Computed values

HSE06 hybrid DFT run on interstitial H near the interface of HfO2 on In-terminated InP(001), 1.5 Å into the InP from interface 2, the lower cation-terminated (001) face of InP against HfO2, bonded to 1 P at charge +1, bonded to 1 P at charge -1 (remark: one site in one model; one charge is only metastable; a charge may be bound only by the small cell; this method missed its lab check; includes rebonding) finished: vertical level above valence band of InP (charge 0 to +1) = 1.26 eV, relaxation energy after the vertical transition (charge 0 to +1) = 0.58 eV, mass-weighted displacement ΔQ between the charge states (+1/0) = 5.1 amu^½ Å